We ran rev-vdW-DF2 on the band of the umbrella of CH3 bonded to Si (2 modes per cell) at the reacting site after the step O-H* + SiMe3(OMe) → O-SiMe2(OMe)* + CH4 on amorphous SiO2 with 4.1 OH/nm² (simulation cell of 1.5 nm²) (remark: not checked against measurements; one small patch, and a learned potential made the glass; the product may have lower forms) and found that its IR band intensity per simulation cell (electric field along the surface normal) is 23 km/mol.
We ran rev-vdW-DF2 on the reaction 3/2 [RhCl3]2(g) + 7/2 Si2H6(g) → Rh3Si4(s) + 3 SiHCl3(g) + 9 H2(g) (remark: this method missed its lab check, putting depositions too far uphill) and found that its ZPE-uncorrected reaction energy (electronic energies only) is -18.38 eV, its ΔG_rxn (200 °C, each gas at 1 bar) is -21.67 eV, its ΔG_rxn (300 °C, each gas at 1 bar) is -22.28 eV and its ΔG_rxn (400 °C, each gas at 1 bar) is -22.90 eV.
We ran r2SCAN on Ni impurity at the coincidence interface of (111)-oriented Rh and (0001)-oriented Ti (substitution at the Rh site under greatest compression, one solute per 1.00 nm², 16:13 surface-cell ratio, relative rotation 13.9°, Ti under 1.6% and 1.6% strain) (remark: not checked against measurements; an idealized interface, with no sites tried inside the Ti; a lower structure may exist) and found that its segregation energy ΔE_seg from a bulk Rh substitutional site (negative if bound) is -0.14 eV.
We ran PBEsol (partly with r2SCAN force constants) + T-matrix on a zinc-on-silicon substitution in 4H-carborundum (space group P63mc) (4H, hexagonal Si site, charge state -2) (remark: not checked against measurements; the defect's scattering is probably a little low; a charged defect's resonance can depend on the cell's size; from a small supercell, whose images affect the defect strongly) and found that its lowest frequency of resonant phonon scattering, identified from phase shifts, sharp or broad is 5.2 THz.
We ran DD-PBE0 on HSE06 geometries on an iron-on-lanthanum substitution in hexagonal lanthanum sesquioxide (space group P-3m1) (charge +1, spin 3, about Cs symmetry, nucleus: La with 7 O at 2.33 to 2.71 Å, 3.38 Å from the atom with the most spin) (remark: hardly checked against measurements for such a metal; the isotropic part lacks core polarization) and found that its A_iso(¹³⁹La) is 4.73 MHz and its anisotropic HF constant b of ¹³⁹La (defined by A∥ = a + 2b) is 0.58 MHz.
We ran r2SCAN+rVV10 on the band of the symmetric N-H stretch of weakly hydrogen-bonded NH2 bonded to Si (one mode per cell) at the reacting site after the step N-H* + N-Hf(NH2)3* → (N)2Hf(NH2)2* + NH3 (earlier: HfCl4 binds at N-H and loses Cl as HCl, then NH3 replaces the grafted group's Cl with NH2, releasing HCl (three times)) on (0001) face of beta-Si3N4 carrying 6.0 NH2 sites and 6.0 NH sites per nm² (simulation cell of 1.5 nm²) (remark: such values missed their lab check in r2SCAN+rVV10; the product may have lower forms; rough for a hydrogen-bonded group) and found that its Morse-estimated fundamental ν01 is 3353 cm^-1.
We ran HSE06 on Al on Ga's site next to Li on Ga's site in beta-Ga2O3 (space group C2/m) (charge +1, spin 3/2, on the Ga site with 4 O at a mean 1.84 Å and the Ga site with 6 O at a mean 2.00 Å, about C1 symmetry, nucleus: Li with 4 O at 1.82 to 1.94 Å, part of the defect, 1.94 Å from the atom with the most spin) (remark: the ground state is unsure) and found that its isotropic HFCC of ⁷Li is -3.25 MHz, its lithium-7 axial hyperfine parameter (A∥ − a_iso)/2 is -0.61 MHz, its ⁷Li quadrupole coupling constant (QCC) is 0.18 MHz, its ∫(ρ↑ − ρ↓) dV over the atom's Voronoi cell is -0.008 electrons, its spin-up minus spin-down s occupation in the atom's PAW sphere is -0.001 electrons and its net p-electron spin within the atom's projector augmented-wave sphere is -0.003 electrons.
When the reaction CH4* → CH3* + H* on Si-terminated C54-TiSi2(111) precovered with 10.3 CH3 per nm² (A = 1.36 nm²) is calculated with harmonic transition-state theory on rev-vdW-DF2 (remark: this method missed its lab check on clean surfaces' barriers; the surface itself rearranges; the layer rearranges into a lower form than its reference; the layer has a lower arrangement that the search missed; the barrier may be too high, as the path starts above the reactants' lowest state; counts from the reactant's rearranged layer; the top may be too high, as its layer is in a higher form than the reactant's; may include a further rebuilding of the surface), the log10 of the forward rate coefficient in s⁻¹ at 200 °C is -23.7, the log10 of the forward rate coefficient in s⁻¹ at 300 °C is -17.9 and the log10 of the forward rate coefficient in s⁻¹ at 400 °C is -13.9.
We ran HSE06 on a complex of a boron-on-magnesium substitution and a titanium-on-magnesium substitution in rock-salt magnesium monoxide (charge +1, spin 1, about C1 symmetry, nucleus: O with 4 Mg at 2.01 to 2.08 Å and 1 Ti at 2.08 Å, 2.08 Å from the atom with the most spin) and found that its ¹⁷O principal hyperfine coupling constant (smallest in magnitude) is -1.87 MHz, its ¹⁷O principal hyperfine coupling constant (middle by magnitude) is 2.88 MHz, its ¹⁷O principal hyperfine coupling constant (largest in magnitude) is 3.87 MHz and its core-polarization contribution to the ¹⁷O isotropic hyperfine coupling constant is 0.38 MHz.
When amorphous GeSe with one added Ag atom (total cell charge -1, mean over cells of the lowest-energy site) is calculated with r2SCAN (remark: this method missed its lab check; a learned potential made the glass), the nearest-neighbor distance of Ag is 2.54 Å.
When the aqueous cleavage of the Ge-Ge bond of Ge(OH)2-Ge on an edge of a ten-atom cage cut from germanium and capped with H, as on a (100) face (a cluster model of germanium) by OH⁻ (3 additional explicit water molecules, 1 M etchant, associative mechanism) is calculated with ωB97M-V/SMD//B3LYP-D4 (remark: this method missed its lab check; ωB97M-V's barriers for Ge and SiGe are far above those from measured etch rates), the gas-phase electronic contribution to the activation free energy at 25 °C is -67.8 kJ mol⁻¹, the continuum solvation correction ΔΔG_solv to the free-energy barrier at 25 °C is 82.3 kJ mol⁻¹, the ΔZPVE term in ΔG‡ (25 °C) is 1.2 kJ mol⁻¹, the thermal enthalpy term ΔH‡_therm of the Gibbs energy of activation at 25 °C is -2.5 kJ mol⁻¹ and the contribution of the entropy of activation to ΔG‡ at 25 °C (−TΔS‡) is 62.8 kJ mol⁻¹.
We ran HSE06-D3(BJ)//r2SCAN+rVV10 on the reaction N-H* + SiH3(NiPr2) → N-SiH3* + HNiPr2 (first ligand exchange) on aminated monoclinic HfO2(001), with 3.8 bridging NH2 and 3.8 bridging OH per nm² (1.06 nm² cell) (remark: r2SCAN+rVV10 missed its lab check on barriers; the path ends above the lowest product, and the step's own rise may be far lower) and found that its overall energy barrier including desorption (largest rise from any state to a subsequent one) is 1.42 eV.